Calculated properties

Crystal, Symmetry, Theory, Result
ordered W0.5Mo0.5B, "I4_1md, no. 109", r2SCAN meta-GGA, nearest-neighbour B–B distance 1.88 Å; NN W–B separation 2.31 Å; NN Mo–B separation 2.32 Å
Al4Ni5Sc, "P4/mmm, no. 123", r2SCAN meta-GGA, NN Ni–Al separation 2.45 Å; NN Sc–Ni separation 2.75 Å
Al8LaY3, "R3m, no. 160", r2SCAN meta-GGA, nearest-neighbour Al–Al distance 2.77 Å; NN Y–Al separation 3.25 Å; NN La–Al separation 3.29 Å
NiRh2Zn4, "I4/mmm, no. 139", r2SCAN meta-GGA, NN Ni–Zn separation 2.52 Å; NN Rh–Zn separation 2.52 Å
Ca2Mg3Cu4, C2/m, r2SCAN meta-GGA, nearest-neighbour Cu–Cu distance 2.37 Å; NN Mg–Cu separation 2.64 Å; NN Ca–Cu separation 2.88 Å
Rb3Hg2Cl7, I4/mmm, r2SCAN+rVV10, NN Hg–Cl separation 2.57 Å; NN Rb–Cl separation 3.22 Å
AuGePd6, "P4/mmm, no. 123", r2SCAN meta-GGA, NN Pd–Ge separation 2.68 Å; nearest-neighbour Pd–Pd distance 2.68 Å; NN Pd–Au separation 2.81 Å
BaSe4Sn2Tl2, "C2/m, no. 12", r2SCAN+rVV10, NN Sn–Se separation 2.66 Å; NN Ba–Se separation 3.20 Å; NN Tl–Se separation 3.23 Å
C16H14FeN5O3S, P-1, r2SCAN+rVV10, NN N–H separation 1.01 Å; NN C–H separation 1.08 Å; NN O–N separation 1.17 Å; NN C–O separation 1.24 Å; NN C–N separation 1.33 Å; nearest-neighbour C–C distance 1.36 Å
AlScSnZn, "Pmmm, no. 47", r2SCAN meta-GGA, NN Sc–Al separation 2.97 Å; NN Zn–Sn separation 2.97 Å
C10H12BrNO3S, P21, r2SCAN+rVV10, NN C–H separation 1.08 Å; nearest-neighbour C–C distance 1.39 Å; NN C–O separation 1.42 Å; NN O–S separation 1.44 Å; NN C–N separation 1.47 Å; NN C–Br separation 1.90 Å
Cs2PdPt2S4, Fmmm, r2SCAN+rVV10, NN Pt–S separation 2.35 Å; NN Pd–S separation 2.37 Å; NN Cs–S separation 3.57 Å
Eu3O6Tc, "R-3, no. 148", r2SCAN meta-GGA, NN Tc–O separation 2.02 Å; NN Eu–O separation 2.33 Å
V4FeRu5, P4/mmm, r2SCAN meta-GGA, NN V–Ru separation 2.53 Å; NN Fe–Ru separation 2.61 Å
Au4BiSn, "F-43m, no. 216", r2SCAN meta-GGA, nearest-neighbour Au–Au distance 2.82 Å; NN Au–Bi separation 3.31 Å; NN Au–Sn separation 3.31 Å
Ca2MgN4Re, "Pmn2_1, no. 31", r2SCAN meta-GGA, NN Re–N separation 1.83 Å; NN Mg–N separation 2.07 Å; NN Ca–N separation 2.27 Å